Sc-Co-Pt compound ScCoPt2 (No. 123) by PBEsol => longitudinal sound speed in the polycrystalline material 4.894 km/s, polycrystalline transverse sound velocity 2.675 km/s, Debye temperature from elastic constants 364.0 K
K2PdH6 (Fm-3m) by PBEsol => longitudinal sound speed in the polycrystalline material 3.490 km/s, polycrystalline transverse sound velocity 1.956 km/s, Debye temperature from elastic constants 265.1 K
lutetium scandium aluminum nitride Lu2Sc4Al2N (No. 139) by PBEsol => longitudinal sound speed in the polycrystalline material 5.251 km/s, polycrystalline transverse sound velocity 3.156 km/s, Debye temperature from elastic constants 384.7 K
InGa5Al4P6Sb4 (No. 8) by PET-OMat-S (machine-learned potential) => longitudinal sound speed in the polycrystalline material 5.013 km/s, polycrystalline transverse sound velocity 2.863 km/s, Debye temperature from elastic constants 324.3 K
HfFe2Ge (Fm-3m) by PBEsol => longitudinal sound speed in the polycrystalline material 5.608 km/s, polycrystalline transverse sound velocity 3.107 km/s, Debye temperature from elastic constants 439.6 K
Y-Cu-Au-Zn compound Y8Cu3Au3Zn2 (No. 139) by PBEsol => longitudinal sound speed in the polycrystalline material 4.105 km/s, polycrystalline transverse sound velocity 2.188 km/s, Debye temperature from elastic constants 261.9 K
cobalt zinc silicide Co2ZnSi (No. 225) by MACE-MPA-0 (machine-learned potential) => longitudinal sound speed in the polycrystalline material 6.345 km/s, polycrystalline transverse sound velocity 3.188 km/s, Debye temperature from elastic constants 475.9 K
Mg-In-Bi compound MgInBi (No. 216) by PBEsol => longitudinal sound speed in the polycrystalline material 2.933 km/s, polycrystalline transverse sound velocity 1.420 km/s, Debye temperature from elastic constants 155.3 K
Rh-Pt-Zn compound RhPt2Zn (No. 139) by PBEsol => longitudinal sound speed in the polycrystalline material 4.595 km/s, polycrystalline transverse sound velocity 2.176 km/s, Debye temperature from elastic constants 300.9 K
Mg6Se4TeS (No. 8) by PBEsol => longitudinal sound speed in the polycrystalline material 4.542 km/s, polycrystalline transverse sound velocity 2.139 km/s, Debye temperature from elastic constants 240.2 K
AlIn2GaP3Sb (No. 6) by r2SCAN => longitudinal sound speed in the polycrystalline material 5.142 km/s, polycrystalline transverse sound velocity 2.897 km/s, Debye temperature from elastic constants 327.8 K
In6Ga2PNAs6 (No. 1) by PET-MAD-S 1.6 (machine-learned potential) => longitudinal sound speed in the polycrystalline material 4.366 km/s, polycrystalline transverse sound velocity 2.382 km/s, Debye temperature from elastic constants 271.4 K
AlIn7P2Sb6 (No. 6) by PET-OMat-S (machine-learned potential) => longitudinal sound speed in the polycrystalline material 3.628 km/s, polycrystalline transverse sound velocity 1.956 km/s, Debye temperature from elastic constants 202.5 K
Hf-Mn-Ir-Rh compound HfMnIrRh (No. 216) by MACE-MPA-0 (machine-learned potential) => longitudinal sound speed in the polycrystalline material 4.438 km/s, polycrystalline transverse sound velocity 1.890 km/s, Debye temperature from elastic constants 253.3 K
Ta-Nb compound TaNb5 (No. 216) by HISS => longitudinal sound speed in the polycrystalline material 5.282 km/s, polycrystalline transverse sound velocity 2.330 km/s, Debye temperature from elastic constants 296.7 K
Sr2TaNbN2O4 (No. 79) by PBEsol => longitudinal sound speed in the polycrystalline material 6.281 km/s, polycrystalline transverse sound velocity 3.744 km/s, Debye temperature from elastic constants 524.3 K